r²SCAN run on SnSb11 (#156), neutral V_Sn defect, 48-atom simulation cell finished: average outward displacement of the defect's nearest neighbors = -0.007 Å, largest displacement magnitude among host-lattice atoms = 0.457 Å